Computed values

Hf2Sb3Te (space group P21/m, No. 11) was studied in r2SCAN+rVV10, where its mass per unit volume equals 9.67 g/cm^3, its E_hull (compound itself excluded from the hull) equals 128 meV per atom, its atomization energy per atom equals 4.54 eV atom⁻¹ and its DOS(EF) equals 0.34 per eV per atom. anorthite (Al2CaO8Si2) (space group P-1, No. 2) was studied in r2SCAN+rVV10, where its mass per unit volume equals 2.80 g/cm^3, its E_hull (compound itself excluded from the hull) equals 30 meV per atom and its atomization energy per atom equals 6.52 eV atom⁻¹. Experiment gives it a density of 2.76 g/cm³ (anorthite, specific gravity). Within DFT (r2SCAN), CuInSSe (space group I212121, No. 24) is found to have a mass per unit volume of 5.27 g/cm^3, an E_hull (compound itself excluded from the hull) of 5 meV per atom and an atomization energy per atom of 3.54 eV atom⁻¹. the barium copper oxide BaCu2O2 (space group I41/amd, No. 141) was studied in DFT (r2SCAN), where its mass per unit volume equals 5.97 g/cm^3, its E_hull (compound itself excluded from the hull) equals -4 meV per atom and its atomization energy per atom equals 4.58 eV atom⁻¹.